FeB2 in Pmmn | r2SCAN meta-GGA | formation energy: -0.11 eV per atom
CsVF3 in P63mc | r²SCAN+U | formation energy: -3.04 eV per atom
KNaBa2CrRu2TaO12 in Cmme | r2SCAN meta-GGA | formation energy: -2.24 eV per atom
InTi3N3 in P4/nmm | r2SCAN meta-GGA | formation energy: -1.57 eV per atom
Nb2VN3 in P-3m1 | GGA-PBEsol | formation energy: -1.27 eV per atom
CoSnWO6 in P4_2nm | r²SCAN+U+rVV10 | formation energy: -1.91 eV per atom
Ga4ZrO8 in R-3m | r2SCAN meta-GGA | formation energy: -2.20 eV per atom
Zr4W3Os9 in Pm-3m | r2SCAN meta-GGA | formation energy: 0.05 eV per atom
SrMo2O4 in P21/m | r2SCAN meta-GGA | formation energy: -2.20 eV per atom
Sr2NiIrO6 in C2/m | r²SCAN+U | formation energy: -2.01 eV per atom
Sc2CrMoN5 in P-1 | r2SCAN meta-GGA | formation energy: -1.19 eV per atom
WNF in Cm | r2SCAN meta-GGA | formation energy: -1.42 eV per atom
Cu3HfO5 in P2_1 | r2SCAN meta-GGA | formation energy: -1.74 eV per atom
AlCr7O12 in P3 | r²SCAN+U | formation energy: -2.46 eV per atom
CaNiSnN2 in P21/m | r2SCAN meta-GGA | formation energy: -0.44 eV per atom
CaAgCuCl4 in P4_2/mnm | r2SCAN meta-GGA | formation energy: -1.49 eV per atom
Ru3Bi5 in Cmce | r²SCAN+rVV10 | formation energy: 0.06 eV per atom
LuPtAu in P-62m | r2SCAN meta-GGA | formation energy: -1.01 eV per atom
CrFeAl in P3m1 | r2SCAN meta-GGA | formation energy: -0.03 eV per atom
Ti2CrPt in Fm-3m | GGA-PBEsol | formation energy: -0.53 eV per atom
Zr12Co4C11N in Pmmm | GGA-PBEsol | formation energy: -0.81 eV per atom
BaY2Mg2C3 in P4/mmm | r2SCAN meta-GGA | formation energy: -0.15 eV per atom
CaNiScO4 in P2_1/c | r²SCAN+U | formation energy: -2.69 eV per atom
RuSiO4 in P21 | r2SCAN meta-GGA | formation energy: -2.05 eV per atom
Ti5Si2O in Pnma | r2SCAN meta-GGA | formation energy: -1.22 eV per atom
Ag4PtSe3 in P2_1/c | r²SCAN+rVV10 | formation energy: -0.17 eV per atom
MgSn2Sb2 in C2 | r²SCAN+rVV10 | formation energy: -0.15 eV per atom
SrMnF6 in R-3 | r2SCAN meta-GGA | formation energy: -3.34 eV per atom
Nb11O13 in P4/mmm | r2SCAN meta-GGA | formation energy: -2.35 eV per atom
Si4CN4 in P2_1, spin polarization neglected | r2SCAN meta-GGA | formation energy: -1.00 eV per atom
Co2GeO5 in C2, no spin | r²SCAN+U | formation energy: -1.41 eV per atom
NiAs-type MgTe in P63/mmc | r²SCAN+rVV10 | formation energy: -0.72 eV per atom; vs expt.: MgTe (phase not stated): formation enthalpy = -50 kcal/mol (298 K)